{"formula": "gas-phase ion-pair formation e⁻ + MoCl4(NEt2) → MoCl3(NEt2)⁺ + Cl⁻ + e⁻", "xc": "r²SCAN-D4//ωB97X-D3(BJ)", "remark": "not checked against measurements", "thermodynamic energy threshold E_thr at 0 K [eV]": 6.13}
{"formula": "the gas-phase dissociative electron attachment e⁻ + SiFCl2 → SiFCl⁻ + Cl", "xc": "r²SCAN-D4//ωB97X-D3(BJ)", "remark": "not checked against measurements", "thermodynamic energy threshold E_thr at 0 K [eV]": 2.14}
{"formula": "gas-phase dissociative ionization e⁻ + W(CO)4(CNMe) → W(CO)4⁺ + CNMe + 2 e⁻", "case": "CNMe: methyl isocyanide", "xc": "ωB97M-V//ωB97X-D3(BJ)", "remark": "not checked against measurements; far from the other functionals", "thermodynamic energy threshold E_thr at 0 K [eV]": 9.89}
{"formula": "gas-phase dissociative electron attachment e⁻ + AsH2(NEt2) → AsH(NEt2) + H⁻", "xc": "PBE0-D3(BJ)//ωB97X-D3(BJ)", "remark": "not checked against measurements", "thermodynamic energy threshold E_thr at 0 K [eV]": 2.11}
{"formula": "dissociative ionization of gas-phase Ta(GeH3)Cl4 by electron impact to give Ta(GeH3)Cl3⁺ + Cl + 2e⁻", "xc": "PBE0-D3(BJ)//ωB97X-D3(BJ)", "remark": "not checked against measurements", "thermodynamic energy threshold E_thr at 0 K [eV]": 10.96}
{"formula": "electron-impact ion-pair formation from gas-phase CH2BrI giving CH2Br⁺ and I⁻", "xc": "ωB97M-V//ωB97X-D3(BJ)", "remark": "not checked against measurements", "thermodynamic energy threshold E_thr at 0 K [eV]": 7.71}
{"formula": "gas-phase dissociative ionization e⁻ + BMe(OH2) → B(OH2)⁺ + CH3 + 2 e⁻", "xc": "PBE0-D3(BJ)//ωB97X-D3(BJ)", "remark": "not checked against measurements", "thermodynamic energy threshold E_thr at 0 K [eV]": 10.20}
{"formula": "dissociation of an isolated ZrCl(NH2)2 molecule into Zr(NH2)2 and Cl⁻ upon capture of a free electron", "xc": "ωB97M-V//ωB97X-D3(BJ)", "remark": "not checked against measurements; a ground state's spin is unsure; spin-contaminated", "thermodynamic energy threshold E_thr at 0 K [eV]": 1.89}
{"formula": "dissociative electron attachment to gas-phase CF3CH2OH forming CH2OH⁻ and CF3", "case": "parent molecule: 2,2,2-trifluoroethanol", "xc": "ωB97M-V//ωB97X-D3(BJ)", "remark": "not checked against measurements", "thermodynamic energy threshold E_thr at 0 K [eV]": 4.34}
{"formula": "gas-phase dissociative ionization e⁻ + MoCp2F2 → MoCp2F + F⁺ + 2 e⁻", "xc": "PBE0-D3(BJ)//ωB97X-D3(BJ)", "remark": "not checked against measurements", "thermodynamic energy threshold E_thr at 0 K [eV]": 21.27}
{"formula": "gas-phase dissociative electron attachment e⁻ + MoMeCl5 → MoMeCl4 + Cl⁻", "xc": "B2GP-PLYP-D3(BJ)//ωB97X-D3(BJ)", "remark": "not checked against measurements", "thermodynamic energy threshold E_thr at 0 K [eV]": -1.96}
{"formula": "gas-phase electron-impact dissociative ionization CF2ClBr + e⁻ → Cl⁺ + CF2Br + 2e⁻", "xc": "B2GP-PLYP-D3(BJ)//ωB97X-D3(BJ)", "remark": "this method's mean absolute error is over its lab check's limit", "thermodynamic energy threshold E_thr at 0 K [eV]": 16.20}
{"formula": "gas-phase dissociative ionization e⁻ + ZnMe(iPr) → ZnMe + iPr⁺ + 2 e⁻", "xc": "PBE0-D3(BJ)//ωB97X-D3(BJ)", "remark": "not checked against measurements", "thermodynamic energy threshold E_thr at 0 K [eV]": 9.87}
{"formula": "gas-phase dissociative ionization e⁻ + SiMe2(OEt) → SiMe(OEt)⁺ + CH3 + 2 e⁻", "xc": "B2GP-PLYP-D3(BJ)//ωB97X-D3(BJ)", "remark": "not checked against measurements", "thermodynamic energy threshold E_thr at 0 K [eV]": 9.88}
{"formula": "gas-phase dissociative ionization e⁻ + SiMeI3 → SiI3 + CH3⁺ + 2 e⁻", "xc": "ωB97M-V//ωB97X-D3(BJ)", "remark": "not checked against measurements", "thermodynamic energy threshold E_thr at 0 K [eV]": 13.43}
{"formula": "dissociation of an isolated SiBr3I molecule into SiBr3 and I⁻ upon capture of a free electron", "xc": "CCSD(T)//ωB97X-D3(BJ)", "remark": "not checked against measurements", "thermodynamic energy threshold E_thr at 0 K [eV]": -0.02}
{"formula": "O-loss channel forming OsOCl2⁻ in DEA to gaseous OsO2Cl2", "xc": "PBE0-D3(BJ)//ωB97X-D3(BJ)", "remark": "not checked against measurements", "thermodynamic energy threshold E_thr at 0 K [eV]": 2.30}
{"formula": "gas-phase dissociative ionization e⁻ + CuCl(NMe3) → CuCl + NMe3⁺ + 2 e⁻", "xc": "PBE0-D3(BJ)//ωB97X-D3(BJ)", "remark": "not checked against measurements", "thermodynamic energy threshold E_thr at 0 K [eV]": 9.42}
{"formula": "gas-phase ion-pair formation e⁻ + InCl2(OPh) → InCl(OPh)⁺ (rearranged) + Cl⁻ + e⁻", "xc": "B2GP-PLYP-D3(BJ)//ωB97X-D3(BJ)", "remark": "not checked against measurements", "thermodynamic energy threshold E_thr at 0 K [eV]": 7.60}
{"formula": "gas-phase dissociative electron attachment e⁻ + InMe3(PMe3) → InMe2(PMe3) + CH3⁻", "xc": "PBE0-D3(BJ)//ωB97X-D3(BJ)", "remark": "not checked against measurements", "thermodynamic energy threshold E_thr at 0 K [eV]": 2.77}
{"formula": "gas-phase dissociative electron attachment e⁻ + SiF2(OEt) → SiF(OEt) + F⁻", "xc": "B2GP-PLYP-D3(BJ)//ωB97X-D3(BJ)", "remark": "not checked against measurements", "thermodynamic energy threshold E_thr at 0 K [eV]": 1.15}
{"formula": "gas-phase W(C6H6)⁺ production via e⁻ + W(C6H6)2 → W(C6H6)⁺ + C6H6 + 2e⁻", "xc": "B2GP-PLYP-D3(BJ)//ωB97X-D3(BJ)", "remark": "not checked against measurements", "thermodynamic energy threshold E_thr at 0 K [eV]": 10.43}
{"formula": "gas-phase ion-pair formation e⁻ + GeEtCl → GeCl⁻ + C2H5⁺ + e⁻", "xc": "B2GP-PLYP-D3(BJ)//ωB97X-D3(BJ)", "remark": "not checked against measurements", "thermodynamic energy threshold E_thr at 0 K [eV]": 9.38}
{"formula": "the gas-phase dissociative ionization e⁻ + Ga(SiCl3)Cl2 → Ga(SiCl3)Cl + Cl⁺ + 2 e⁻", "xc": "PBE0-D3(BJ)//ωB97X-D3(BJ)", "remark": "not checked against measurements", "thermodynamic energy threshold E_thr at 0 K [eV]": 17.10}